Calculated properties

amorphous InGaZnO4 of low density (5.24 g/cm³), In atom (neighbours O at 2.10, 2.14, 2.16, 2.18 and 2.18 Å; nearest metal Ga at 3.36 Å; 3.1 Å from the defect) at interstitial H (charge 0; as H on metal; nearest metals In at 2.3 Å, Ga at 3.1 Å, In at 3.1 Å, Zn at 3.2 Å and In at 3.2 Å) by LAK on r²SCAN geometries (remark: a learned potential made the glass; this form is never the stable one in HSE06) → s-orbital spin population in the atom's PAW sphere -0.002 electrons, p-orbital spin population in the atom's PAW sphere -0.002 electrons, local d spin magnetization in the PAW sphere 0.000 electrons